Calculated properties

ωB97M-V//r2SCAN+rVV10 predicts that the reaction Si* + F* + HI(g) → SiI* + HF(g) at a top Si atom (originally bonded to 3 O and 1 F) on amorphous SiO2 with 4.1 F per nm² (1.45 nm² cell) (remark: not checked against measurements; one patch of a glass that a learned potential made) has a reaction energy of the ligand's uptake of 0.78 eV. ωB97M-V//ωB97X-D3(BJ) gives the gas-phase dissociative ionization e⁻ + SnH2(C2H4) → SnH2 + C2H4⁺ + 2 e⁻ (remark: not checked against measurements) a thermochemical threshold energy at 0 K of 10.75 eV. DFT-HSE06 predicts that nitrogen in an interstitial position in 3C-silicon carbide (3C polytype, charge +2, spin 1/2, about C2v symmetry, nucleus: Si with 4 C at 1.86 to 1.89 Å, 5.3 Å from the atom with the most spin, mean of 4 alike) has a net spin on the atom (in its Voronoi cell) of 0.005 electrons, a net s spin on the atom (in its PAW sphere) of 0.001 electrons, a net p spin on the atom (in its PAW sphere) of 0.002 electrons and a net d spin on the atom (in its PAW sphere) of 0.001 electrons. DFT-r2SCAN predicts that the intrinsic stacking fault on (111) in Si (Fd-3m) (with 2×10²⁰ free electrons per cm³) has an expansion normal to the fault of 0.034 Å. transition-state theory on HSE06-D3(BJ)//r2SCAN+rVV10 gives the reaction O-H* + Hf(NMe2)4 → O-Hf(NMe2)3* + HNMe2 (Hf(NMe2)4 = tetrakis(dimethylamido)hafnium) at a full inhibitor layer of methanesulfonic acid (bound by MeSO3H + OH* → CH3SO3* + H2O; 4.2 per nm²) on amorphous HfO2 with 6.7 OH per nm² (1.19 nm² cell, gas at 10 Pa) (remark: not checked against measurements; a surface atom is drawn up, over an unknown barrier; from a constrained structure, not a true saddle; one patch of a glass that a learned potential made; other bonds change too; the top may be a constrained point on the way into the layer; with estimated vibrations) a log10 of the net rate per site in s⁻¹, ignoring competing reactions (150 °C) of -13.3, a log10 of the net rate per site in s⁻¹, ignoring competing reactions (250 °C) of -12.2 and a log10 of the net rate per site in s⁻¹, ignoring competing reactions (350 °C) of -11.5. RPBE + defect scattering theory gives off-center substitutional N at the Al site in Al3Ni2 (#164) (Al (1a) site) (remark: not checked against measurements) a residual resistivity in the dilute limit (averaged over directions) of 36.0 μΩ cm per at.%. B2GP-PLYP-D3(BJ)//ωB97X-D3(BJ) gives gaseous CaH (name: calcium monohydride) (remark: not checked against measurements) a vertical ionization energy of 5.69 eV, an adiabatic ionization energy of 5.66 eV, a vertical electron affinity of 0.72 eV, an adiabatic electron affinity of 0.77 eV and an anion vertical detachment energy of 0.78 eV. detailed balance with unit sticking on r2SCAN+rVV10//rev-vdW-DF2 gives Mo(321) with adsorbed CH3Cl (remark: the same calculation in rev-vdW-DF2 missed its lab check on binding energies) a log10 of the desorption rate constant in s⁻¹ (200 °C) of 4.9, a log10 of the desorption rate constant in s⁻¹ (300 °C) of 6.6 and a log10 of the desorption rate constant in s⁻¹ (400 °C) of 7.8.